According to B3LYP-D4/C-PCM, the intermediate in the aqueous cleavage of the Cd-Se bond of Cd(OH)(H2O)2-SeH (a cluster model of CdSe) by HBr (3 further explicit waters, etchant at 1 mol/L, its parts already together, a path on which the metal first binds the new group; at this point: with the bond whole and a new group other than water on the metal) has a cadmium–selenium separation along the bond to the leaving group of 2.581 angstrom, a d(Cd–Br) of the new bond of 2.616 angstrom and an angle subtended at the central atom by the added group and the leaving group of 138 deg.